Simulation summary

When an O atom (bonded to 4 In at 2.15 to 2.24 Å) in amorphous In-Ga-Zn oxide (In:Ga:Zn = 10:1:1) (defect-free, quenched sample 7) is calculated with HSE06 on r²SCAN geometries (remark: such values missed their lab check; a learned potential made the glass), the ¹⁷O C_Q is 1.48 MHz.
When an O atom (bonded to 3 In; 4.00 Å from the defect) at interstitial H (charge -1; as a hydroxyl; nearest metals In at 2.4 Å, In at 2.5 Å, In at 2.5 Å, In at 2.9 Å and Ga at 3.2 Å) in amorphous indium-gallium oxide (2:1 In:Ga) is calculated with r2SCAN meta-GGA (remark: such values missed their lab check; a learned potential made the glass; it may ionize in a larger cell; metals trap two of the electrons, and in HSE06 such forms are almost never as stable as charge +1; includes a lasting rearrangement of the glass), the ¹⁷O C_Q is 6.26 MHz and the electric-field-gradient (EFG) asymmetry η is 0.34.